{"compound": "CaLa3In4", "space_group": "P4/mmm", "method": "DFT (r2SCAN)", "width of the hyperbolic frequency range [eV]": 0.00, "interband ε_2 averaged over 800–2500 nm": 34}
{"compound": "LaMgCuAu", "space_group": "F-43m", "method": "DFT (r2SCAN)", "λ at the reflectance dip [nm]": 470, "dip reflectivity R_dip [%]": 44}
{"compound": "C28H32O4S2", "space_group": "P-1", "method": "r2SCAN+rVV10", "effective mass m_n* for electrons 12° away from the a axis [m0]": 2.3, "conduction-band effective mass 12° off the ac-plane normal [m0]": 11}
{"compound": "Y2CTe", "space_group": "R-3m", "method": "hybrid DFT (HSE06)", "computed band gap [eV]": 0.0}
{"compound": "CrSiSe2F", "space_group": "P4/mmm", "method": "DFT (r2SCAN)", "ε″ (interband, 0.5 eV)": 51, "ε″ (interband, 0.75 eV)": 24, "ε″ (interband, 1 eV)": 18, "ε″ (interband, 1.25 eV)": 6.7, "ε″ (interband, 1.5 eV)": 4.1, "ε″ (interband, 2 eV)": 4.7}
{"compound": "Cs2RbHg2F7", "space_group": "I4/mmm", "method": "DFT (r2SCAN)", "principal component of the electric field gradient at the cesium site [×10²¹ V/m²]": -3.83, "cesium electric field gradient (EFG) asymmetry parameter": 0.00, "Cs NQCC (absolute value) [MHz]": 0.318, "maximum cesium nuclear quadrupole resonance (NQR) frequency [MHz]": 0.068, "principal component of the electric field gradient at the rubidium site [×10²¹ V/m²]": 0.77, "rubidium electric field gradient (EFG) asymmetry parameter": 0.00}
{"compound": "Zr2TaCu6", "space_group": "P6/mmm", "method": "DFT (r2SCAN)", "width of the hyperbolic frequency range [eV]": 0.00, "interband ε_2 averaged over 800–2500 nm": 31}
{"compound": "Sr8PdPtAu2", "space_group": "P2/m", "method": "DFT (r2SCAN)", "compression modulus [GPa]": 24}
{"compound": "Sr2PtAu3", "space_group": "Pmm2", "method": "DFT (r2SCAN)", "average Bader volume per Sr atom [Å3]": 18.6, "average Bader volume per Pt atom [Å3]": 28.0, "average Bader volume per Au atom [Å3]": 28.4}
{"compound": "CuP", "space_group": "Cmcm", "method": "DFT (r2SCAN)", "maximum ρλ over the transport axes [×10⁻¹⁶ Ω m²]": 13.3}
{"compound": "Ba2OI2", "space_group": "Ibam", "method": "r2SCAN+rVV10", "conduction-band effective mass [m0]": 0.53}
{"compound": "TiTaNi6", "space_group": "P-6m2", "method": "DFT (r2SCAN)", "intraband plasma frequency [eV]": 3.09, "root-mean-square Fermi velocity [×10⁵ m/s]": 3.21, "ρ_0 × λ [×10⁻¹⁶ Ω m²]": 18.2, "lowest plasma frequency ω_p [eV]": 2.47, "maximum plasma frequency [eV]": 4.06, "ρ_0λ along the best axis [×10⁻¹⁶ Ω m²]": 9.31}
{"compound": "LaRhZn2", "space_group": "Cmcm", "method": "DFT (r2SCAN)", "CIELAB lightness L*": 78, "colour parameter a*": 0.00, "CIE b*": 1, "CIE 1976 a,b chroma": 1}
{"compound": "NiIr3", "space_group": "Imm2", "system": "193Ir Mössbauer spectrum", "method": "DFT (r2SCAN)", "⟨δ⟩ relative to Ir metal [mm/s]": 0.31}
{"compound": "BaNi5Sb2", "space_group": "Immm", "method": "DFT (r2SCAN)", "principal component of the electric field gradient at the barium site [×10²¹ V/m²]": -4.40, "barium electric field gradient (EFG) asymmetry parameter": 0.16, "Ba NQCC (absolute value) [MHz]": 25.1, "maximum barium nuclear quadrupole resonance (NQR) frequency [MHz]": 12.6, "principal component of the electric field gradient at the antimony site [×10²¹ V/m²]": -12.8, "antimony electric field gradient (EFG) asymmetry parameter": 0.30}
{"compound": "IrTlPbH6", "space_group": "P3m1", "method": "r2SCAN + SOC", "spin splitting ΔE_VB [meV]": 140, "spin splitting of the conduction band [meV]": 210}
{"compound": "Cs2RbIrBr6", "space_group": "Fm-3m", "method": "r2SCAN+rVV10", "mean atomic volume [Å^3/atom]": 36}
{"compound": "Mn2Pd9In", "space_group": "P4/mmm", "method": "DFT (r2SCAN)", "mean atomic volume [Å^3/atom]": 15}
{"compound": "Y2TiS5", "space_group": "Pnma", "method": "DFT (r2SCAN)", "hull distance [meV per atom]": 43, "E_coh [eV per atom]": 5.49, "density [g cm⁻³]": 4.14}
{"compound": "Sr3Rh2O7", "space_group": "I4/mmm", "method": "DFT (r2SCAN)", "spontaneous magnetization [T]": 0.16, "spin polarization P at the Fermi energy [%]": -91}
{"compound": "Ce2TiReN6", "space_group": "P21/c", "method": "DFT (r2SCAN)", "interband ε_2 averaged over 800–2500 nm": 14}
{"compound": "Pd14AuGe", "space_group": "Amm2", "method": "DFT (r2SCAN)", "n(Ge 4p) per atom summed over filled states": 2.5, "normalized first moment of the occupied Ge 4p projected density of states about E_F [eV]": -4.44}
{"compound": "Li2MgNiF6", "space_group": "R3", "method": "r2SCAN+U", "hole effective mass in the ab plane [m0]": 25, "hole effective mass along the c axis [m0]": 15}
{"compound": "Ti2PtC", "space_group": "R-3m", "method": "DFT (r2SCAN)", "formation energy [eV per atom]": -0.9}
{"compound": "NiV2Se4S2", "space_group": "C2/m", "method": "r2SCAN+rVV10", "ε″ (interband, 0.5 eV)": 8.0, "ε″ (interband, 0.75 eV)": 13, "ε″ (interband, 1 eV)": 14, "ε″ (interband, 1.25 eV)": 12, "ε″ (interband, 1.5 eV)": 13, "ε″ (interband, 2 eV)": 14}
{"compound": "V12Sn3P", "space_group": "Pmmm", "system": "119Sn Mössbauer spectrum", "method": "DFT (r2SCAN)", "average Mössbauer isomer shift (IS) referenced to CaSnO3 or SnO2 [mm/s]": 1.44}
{"compound": "HfZr2NiAu2Al3", "space_group": "Amm2", "method": "DFT (r2SCAN)", "DOS at the Fermi level [per eV per atom]": 0.35}
{"compound": "RuRh2In4", "space_group": "I4/mmm", "method": "DFT (r2SCAN)", "orbital-resolved DOS at E_F for Ru 4d (eV⁻¹ per Ru atom)": 0.55, "orbital-resolved DOS at E_F for Rh 4d (eV⁻¹ per Rh atom)": 0.64, "orbital-resolved DOS at E_F for In 5s (eV⁻¹ per In atom)": 0.030, "orbital-resolved DOS at E_F for In 5p (eV⁻¹ per In atom)": 0.23}
{"compound": "CaAuGa5", "space_group": "P4/mmm", "method": "DFT (r2SCAN)", "orbital-resolved DOS at E_F for Ca 3d (eV⁻¹ per Ca atom)": 0.26, "orbital-resolved DOS at E_F for Au 5d (eV⁻¹ per Au atom)": 0.11, "orbital-resolved DOS at E_F for Ga 4s (eV⁻¹ per Ga atom)": 0.099, "orbital-resolved DOS at E_F for Ga 4p (eV⁻¹ per Ga atom)": 0.30}
{"compound": "LiHgPu2O8", "space_group": "Cmmm", "method": "r2SCAN+U", "E_VBM − E_VBM(opposite spin) [eV]": 0.29, "absolute difference between majority- and minority-spin CBM energies [eV]": 1.22}
{"compound": "C6H10O3N2·H2O", "space_group": "P1", "method": "r2SCAN+rVV10 shifted to the HSE06 gap", "real part of the refractive index at 589 nm with the electric field 46° off the b axis": 1.52, "real part of the refractive index at 589 nm with the electric field 44° off the b axis": 1.62, "refractive index at 42° from [001] at a wavelength of 589 nm": 1.75}
{"compound": "WMnRuAl", "space_group": "F-43m", "method": "DFT (r2SCAN)", "orbital-resolved DOS at E_F for W 5d (eV⁻¹ per W atom)": 0.15, "orbital-resolved DOS at E_F for Mn 3d (eV⁻¹ per Mn atom)": 0.26, "orbital-resolved DOS at E_F for Ru 4d (eV⁻¹ per Ru atom)": 0.11, "orbital-resolved DOS at E_F for Al 3p (eV⁻¹ per Al atom)": 0.025}